{"formula": "RbBe₂PuF₈", "sg": "R32", "xc": "r2SCAN meta-GGA", "magnetization [T]": 0.32}
{"formula": "C₁₃H₁₁ClN₂O₂", "sg": "P1̄", "xc": "r2SCAN+rVV10", "electron DOS mass mde [m_e]": 13, "effective density of states in the conduction band at 300 K [per cm³]": 1.2e+21, "energy separation between the two lowest conduction bands [eV]": 0.03, "mh* [m_e]": 7.5, "hole DOS effective mass [m_e]": 9.4, "VB effective density of states at 300 K [per cm³]": 7.3e+20}
{"formula": "bismuth oxysulphide", "sg": "P3̄m1", "xc": "r2SCAN meta-GGA", "cell volume per atom [A^3/atom]": 18.5}
{"formula": "Sr2CaMg", "sg": "P4mm", "xc": "r2SCAN meta-GGA", "Mg quadrupolar coupling constant CQ (absolute value) [MHz]": 0.642, "highest Mg NQR frequency [MHz]": 0.193}
{"formula": "Y₂NbIr₄Si₃", "sg": "P4̄m2", "xc": "r2SCAN meta-GGA", "remark": "metallic, and in good metals electrons carry most of the heat", "Pugh's ratio B/G": 2.97, "speed of sound (longitudinal) [km s⁻¹]": 5.07, "transverse speed of sound [km s⁻¹]": 2.44, "mean sound velocity vm [km s⁻¹]": 2.75, "θ_Debye [K]": 316, "minimum phonon thermal conductivity [W/m-K]": 0.83}
{"formula": "HfNb₂Pd₅Pt₄", "sg": "I4/mmm", "xc": "r2SCAN meta-GGA", "plasma energy [eV]": 4.06, "rms electron group velocity at EF [×10⁵ m/s]": 4.96, "λ × ρ0 [×10⁻¹⁶ Ω m²]": 16.2, "smallest intraband plasma frequency [eV]": 3.05, "Drude plasma energy (maximum over directions) [eV]": 4.48, "product of resistivity and electron mean free path along the most favourable axis [×10⁻¹⁶ Ω m²]": 13.5}
{"formula": "Pb₂LaUS₆", "sg": "R3", "xc": "r2SCAN+rVV10 shifted to the HSE06 gap", "computed excess of the optical onset over the energy gap [eV]": 0.07, "E_onset (direct absorption, α = 10/μm) [eV]": 2.61, "α at 589 nm (direct transitions only) [per μm]": 0.00, "ideal solar cell efficiency η (thickness L = 0.5 μm, direct absorption) [%]": 14.8}
{"formula": "CsCeGeSe₄", "sg": "P2₁", "xc": "r2SCAN+rVV10", "electron effective mass along b [m_e]": 1.5, "electron mass in a direction 6° away from the perpendicular to the b–c plane [m_e]": 20}